compound	symmetry	case	theory	remark	n_defect for a 10% reduction in κ_L at 300 K [per cm³]	n_defect for a 50% reduction in κ_L at 300 K [per cm³]
gallium arsenide	-	substitutional tantalum impurity at the gallium site, net charge: +1, unpaired electrons: 1, free-carrier scattering omitted	r2SCAN + T-matrix and Boltzmann transport	this method missed its lab check on dopants that give free carriers; the defect's scattering is probably a little low; leaves out scattering by the defect's spin or reorientation; the force constants are rough; sensitive to a small gap between the defect's levels	4.1e+18	7.9e+19
boron nitride	F-43m, no. 216	carbon in an interstitial position, net charge: -1, unpaired electrons: 1, free-carrier scattering omitted	HSE06 (partly with r2SCAN force constants) + T-matrix and Boltzmann transport	the same calculation in r2SCAN missed its lab check on dopants that give free carriers; the defect's scattering is probably a little low; leaves out scattering by the defect's spin or reorientation; from a small supercell, whose images affect the defect strongly	4.9e+18	8e+19